DFT results

F at the (20-21)[1-210] symmetric tilt grain boundary in hcp Ru, one solute atom per 0.72 nm² by PBEsol (remark: only its sign in r2SCAN was checked against measurements) => solute-induced change in the work of separation per solute atom in the Rice-Wang model, lowest-energy site on either fracture surface (negative = embrittling) -3.93 eV